DFT results

DFT-HSE06 predicts that the (100) surface of Cd4FeOSe4 (I-4) (9.1 Å film) (remark: doubtful: it includes the strain energy of another functional's geometry) has a surface energy of 0.6 J/m2.

PET-OMAD-S (machine-learned potential) predicts that the (001) face of BiYBa (I4/mmm) (9.1 Å thin film) has a surface energy of 0.2 J/m2.

rigid-ion Morse (force field) gives the (010) face of ordered Mg0.25Zn0.75O (P21/m) (6.0 Å thin film) (remark: doubtful: the cell isn't fully relaxed) a surface energy of 1.9 J/m2.

DFT (LDA) gives the (010) face of BiIrSe (P21/c) (9.5 Å thin film) (remark: doubtful: it includes the strain energy of another functional's geometry) a surface energy of 1.3 J/m2.